DFT results

Task: estimate the PW91 result for IrPt in P4/mmm.
Answer: resistivity times mean free path, ρλ (along c) 3.659 10⁻¹⁶ Ω m²

Q: What does DFT-PBEsol give for Al1 Ru1 in R-3m?
A: The resistivity times mean free path, ρλ (along c) is 5.473 10⁻¹⁶ Ω m².

Q: What does revTPSS give for Ir1 Pd1 in P4/mmm?
A: The resistivity times mean free path, ρλ (along c) is 4.859 10⁻¹⁶ Ω m².

Q: What does DFT-PBE give for Al1 Zr1 in P4/mmm?
A: The resistivity times mean free path, ρλ (along c) is 13.02 10⁻¹⁶ Ω m².

Task: estimate the DFT-PBE result for Cu1 Rh1 in P4/mmm.
Answer: resistivity times mean free path, ρλ (along c) 5.593 10⁻¹⁶ Ω m²